First-principles data

When the gas-phase electron-impact dissociative ionization e + AlFBr → AlBr⁺ + F + 2e is calculated with B2GP-PLYP-D3(BJ)//ωB97X-D3(BJ) (remark: not checked against measurements), the thermochemical threshold energy at 0 K is 13.60 eV. When benzotriazole adsorbed on amorphous HfO$_2$ film surface with an areal OH density of 6.7/nm² (supercell area 1.19 nm², p$_{gas}$ = 10 Pa) is calculated with transition-state theory on r2SCAN+rVV10 (remark: not checked against measurements; one patch of a glass that a learned potential made), the log10 of the equilibrium fractional coverage by the intact molecule, ignoring reactions (250 °C) is -0.2. We ran scalar-relativistic r2SCAN on the Sc + Xe system (two neutral atoms in free space) (most stable electronic state found, plus sign indicates excess positive charge on the Xe side) and found that its dipole moment (2 Å apart) is 1.86 D, its dipole moment (2.2 Å apart) is 2.55 D, its dipole moment (2.4 Å apart) is 3.06 D, its dipole moment (2.6 Å apart) is 3.22 D, its dipole moment (2.8 Å apart) is 3.10 D and its dipole moment (3 Å apart) is 2.80 D. We ran r²SCAN on antipolar orthorhombic Pbca ZrO$_2$ with a titanium cation fraction of 3.12% (fully relaxed, single Zr$_{31}$TiO$_{64}$ SQS) (remark: not checked against measurements) and found that its shortest edge of the pseudocubic cell is 5.034 Å, its middle edge of the pseudocubic cell is 5.090 Å and its longest edge of the pseudocubic cell is 5.261 Å. When Ag6 adsorbed on single-layer 1T-HfS$_2$ (lowest-energy non-flat-lying structure) is calculated with r2SCAN+rVV10, the shortest Ag-Ag distance within the cluster is 2.67 Å, the shortest distance to a surface S atom is 2.51 Å, the net Bader charge on the cluster is 1.13 e, the net Hirshfeld spin moment on the cluster is 0.0 μB and the adhesion energy against the free cluster frozen in this shape (positive if bound) is 3.88 eV. When the S + Pt system (two neutral atoms in free space) (lowest electronic state found, classical scattering, repulsive part of the potential, vs. center-of-mass energy) is calculated with scalar-relativistic PBE0 (remark: not checked against measurements), the momentum-transfer cross section (at 100 eV) is 3.96 Å², the momentum-transfer cross section (at 300 eV) is 2.56 Å², the momentum-transfer cross section (at 1000 eV) is 1.39 Å² and the momentum-transfer cross section (at 3000 eV) is 0.712 Å². We ran r2SCAN+rVV10 on the reaction H* + H* → H2(g) (recombinative desorption) at the two atoms of the upper terrace's last dimer (Si-H and Si-H) on otherwise clean Si(001)-(2×1) with rebonded SB step edges (4.73 nm² slab cell) (remark: not checked against measurements; the steps were kept buckled, though a level form with spins is lower in some methods) and found that its reaction energy (to the adsorbed products, before desorption) is 1.94 eV. When near-interface V_N, Si$_3$N$_4$ on the polar faces of Al$_{0.25}$Ga$_{0.75}$N (3.3 Å into Al$_{0.25}$Ga$_{0.75}$N from interface 2, N-polarity (000$\bar{1}$) face of Al$_{0.25}$Ga$_{0.75}$N touching Si$_3$N$_4$, 1 bonds to Al and 3 to Ga) is calculated with HSE (remark: one site in one model; not converged with the cell's size; this method missed its lab check), the transition level above valence band of Al0.25Ga0.75N (+3/+1) is 0.96 eV, the transition level below conduction band of Al0.25Ga0.75N (+3/+1) is 2.77 eV, the transition level above valence band of amorphous Si3N4 (+3/+1) is 0.51 eV and the transition level below conduction band of amorphous Si3N4 (+3/+1) is 3.93 eV. When an O atom (bonded to 3 In and 1 Zn; 2.48 Å from the defect) at an O vacancy holding two H (charge 0; as two H on metals; the missing O was bonded to 4 In; nearest metals In at 2.1 Å, In at 2.1 Å, In at 2.3 Å, In at 2.5 Å and In at 3.5 Å) in a-In-Zn-O (cation ratio In:Zn = 1:1) is calculated with HSE06 on r2SCAN geometries (remark: such values missed their lab check; a learned potential made the glass; includes a lasting rearrangement of the glass), the quadrupole coupling C_Q of ¹⁷O is 1.63 MHz. We ran rev-vdW-DF2 on the reaction Ti(CH3CH(CH3)O)4(NH3)* → Ti(CH3CH(CH3)O)3(NH3)* + CH3CH(CH3)O* on N/Ti-terminated TiN(100) (remark: this method missed its lab check) and found that its activation barrier from the adsorbed reactant is 1.09 eV. We ran optB88-vdW//rev-vdW-DF2 on N(CH$_3$)$_2$(a) → CH$_3$NCH$_2$(a) + H(a) on the Si-terminated (10$\bar{1}$2) face of NbSi$_2$ (remark: not checked against measurements) and found that its reaction energy (each species adsorbed separately) is 0.28 eV. When wurtzite AlN doped with Sc (50% of all cation sites), with the dopants restricted to alternating c-planes (stress-free conditions, Al$_{24}$Sc$_{24}$N$_{48}$ computational cell, 48 formula units reversing polarization by the lowest-barrier unconstrained path located) is calculated with HSE06 on r2SCAN+rVV10 geometries, the calculated band gap (at the transition state) is 3.0 eV. When interstitial Ir in α-Al2O3 (R-3c) (net spin 0 μB at charge -1 and 1 μB at charge -2) is calculated with r²SCAN (remark: the same atoms are lower as another defect), the mass-weighted displacement ΔQ between the charge states (-1/-2) is 8.78 amu^½ Å and the largest displacement of an atom between the charge states (-1/-2) is 1.22 Å. When an In atom (bonded to 5 O; 3.20 Å from the defect) at interstitial H (charge -1; as a hydroxyl; nearest metals In at 2.4 Å, In at 2.5 Å, Ga at 2.6 Å, Zn at 2.7 Å and Zn at 2.8 Å) in amorphous multicomponent oxide with In, Ga and Zn cations in a mole ratio of 3:1:2 is calculated with r²SCAN (remark: not checked against measurements; a learned potential made the glass; metals trap two of the electrons, and in HSE06 such forms are almost never as stable as charge +1; without the cell's charged background, about 0.2 eV higher per unit of positive charge; with the core hole its sign may differ), the initial-state In 1s binding-energy shift (relative to its element's mean in the defect-free film) is 0.43 eV and the initial-state In 1s binding-energy shift (relative to the same atom without the defect) is 0.04 eV. When rutile TiO2 with 2 La for Ti and 1 O vacancy in 8 formula units (lowest arrangement found, (110) film clamped to the lattice of SnO2, space group P1) is calculated with DD-PBE0 on r2SCAN+rVV10 geometries (remark: not checked against measurements; the rutile cell is probably only metastable; the rutile cell is partly reconstructed; for one orientation of the dopants), the calculated band gap is 4.7 eV. We ran ωB97M-V/SMD//B3LYP-D4 with no outer waters and a literature proton hydration energy on the aqueous half-reaction [TiCl2(H2O)4]²⁺ + e⁻ ⇌ [TiCl2(H2O)4]⁺ (remark: this method missed its lab check; the method's mean absolute error on like measurements is 0.49 V) and found that its standard reduction potential vs SHE is 1.66 V. We ran LAK on r2SCAN geometries on an O atom (bonded to 1 In, 1 Ga and 2 Zn; to 1 In and 3 Zn without the defect; 2.66 Å from the defect) at interstitial H (charge -1; as H on metal; nearest metals Zn at 1.7 Å, Zn at 1.7 Å, Ga at 2.5 Å, Zn at 3.0 Å and Ga at 3.2 Å) in amorphous multicomponent oxide with In, Ga and Zn cations in a mole ratio of 1:1:2 (remark: such values missed their lab check; a learned potential made the glass; usually not the lowest form at this charge) and found that its quadrupole coupling C_Q of ¹⁷O is -2.78 MHz. When an H atom (no metal; nearest O at 2.59 and 3.43 Å; H at 0.747 Å) at an O vacancy holding two H (charge +1; as H2; the missing O was bonded to 1 Ga and 2 Zn; nearest metals Ga at 1.8 Å, Zn at 2.6 Å, Zn at 2.8 Å, In at 3.1 Å and Ga at 3.7 Å) in reduced-density amorphous InGaZnO$_4$ (ρ = 4.75 g cm⁻³) is calculated with HSE06 on r2SCAN geometries (remark: not checked against measurements; a learned potential made the glass; the structure isn't a minimum in HSE06; this form is never the stable one in HSE06), the isotropic ¹H hyperfine coupling is 3.2 MHz, the principal ¹H hyperfine value (smallest in size) is 1.7 MHz, the principal ¹H hyperfine value (middle in size) is 2.2 MHz and the principal ¹H hyperfine value (largest in size) is 5.6 MHz. We ran HSE06-D3(BJ)//r2SCAN+rVV10 with a ωB97M-V cluster correction on the etch step (*O)SiF3 + PF5(g) → *OPF4 + SiF4(g) (PF5 breaking the last Si-O back bond; once the site has reacted with 2 HF) on a-SiO$_2$ with 4.1 surface OH sites per nm² (reacting Si initially has nearest neighbors F at 1.56, 1.57 and 1.57 Å and O at 1.60 Å and loses its bond to the one at 1.60 Å, 1.45 nm² cell) (remark: not checked against measurements; one patch of a glass that a learned potential made; one site of one small amorphous model; the surface is metastable, as it has a lower form) and found that its adsorption energy before reaction (negative if bound) is -0.35 eV, its reaction energy (from the separated reactants to the separated products) is 0.07 eV and its reaction energy (from the separated reactants to the adsorbed products, before desorption) is -0.17 eV. When a surface Ir atom (bonded to 9 Ir, and to N and Si of the adsorbate; level with the adsorbate-free surface's top heavy atom) beside reacted trisilylamine (split into H3NSi3 (on Ir) and 6 × H (on Ir)) on bare (111)-oriented iridium surface (adsorption density 0.98 nm⁻²) is calculated with r2SCAN ΔSCF on r2SCAN+rVV10 geometries (remark: its lab check passed, but had no case like this; other products may be lower), the core-level Ir 4f7/2 binding energy (from the Fermi level, calibrated to one measured line) is 60.81 eV, the core-level Ir 4f7/2 binding-energy shift (relative to the substrate's own line) is 0.00 eV, the initial-state part of the Ir 4f7/2 shift (relative to the substrate's own line) is -0.12 eV and the final-state (screening) part of the Ir 4f7/2 shift (relative to the substrate's own line) is 0.12 eV. When a free-standing 1.05 nm thick (110) film of RuAl (Pm-3m) (5 atomic layers, with 7.9 N atoms/nm² adsorbed in an ordered layer on the top face) is calculated with RPBE on rescaled r2SCAN geometries (remark: functionals differ widely on its moments), the largest atomic magnetic moment is 0.00 μB. When the second transition state in the aqueous cleavage of the Si-O bond of Si(NH2)3-OSiH3 (a cluster model of silicon oxynitride) by HF with H3O⁺ (3 further explicit waters, etchant at 1 mol/L, its parts already together, associative path; at this point: 2 H transfers) is calculated with ωB97M-V/SMD//B3LYP-D4, the Si-O Wiberg bond order (bond to the leaving group) is 0.66, the intrinsic atomic orbital charge on the central Si is 1.81 e and the intrinsic atomic orbital charge on the leaving O is -1.02 e. When an O atom (neighbours Zn at 1.90 Å (which has 3 O), Zn at 1.96 Å (4 O), Zn at 1.97 Å (4 O), Zn at 2.00 Å (4 O); 2.68 Å from the defect) at an O vacancy (charge +2; the missing O was bonded to 1 In and 2 Zn; nearest metals In at 2.1 Å, Zn at 2.3 Å, Zn at 3.0 Å, Ga at 3.3 Å and Zn at 3.4 Å) in amorphous multicomponent oxide with In, Ga and Zn cations in a mole ratio of 1:3:6 is calculated with LAK ΔSCF on r2SCAN geometries (remark: not checked against measurements; a learned potential made the glass; without the cell's charged background, about 0.2 eV higher per unit of positive charge), the core-level O 1s binding-energy shift (relative to its element's mean in the defect-free film) is 0.46 eV. When Co in solid solution in Hf (P6$_3$/mmc, #194) is calculated with PBEsol on r2SCAN geometries (remark: the same calculation in r2SCAN missed its lab check; this route is in doubt), the equilibrium activation energy of diffusion as an interstitial, from its most stable site is 0.52 eV.